DFT results

Te₂O₃ClF in P1 was studied in r²SCAN+D3(BJ) (remark: doubtful: the cell and its end members may not have kept one structure), where its mixing energy relative to Te₂O₃F₂ and Te₂O₃Cl₂ in the P-1 structure equals 17.10 meV/atom.